Calculated properties

[HSE06 + one-dimensional multiphonon theory] m-HfO₂, Hg-for-Hf substitution (HgHf), net spin 1 μB at charge -3 and 0 μB at charge -4, in a metastable form at charge -3 (remark: one charge is never the lowest (negative U); it has rearranged away from the named sites; the repulsion is overstated; such values missed their lab check badly, and real capture can be far faster): direct multiphonon capture cross-section at 300 K (electron capture at charge -3) = 5e-21 cm², direct multiphonon capture cross-section at 150 K (electron capture at charge -3) = 1.2e-22 cm², direct multiphonon capture cross-section at 450 K (electron capture at charge -3) = 2.7e-20 cm², direct multiphonon capture coefficient at 300 K (electron capture at charge -3) = 4.7e-14 cm³/s, activation energy of the capture cross-section near 300 K (electron capture at charge -3) = 0.12 eV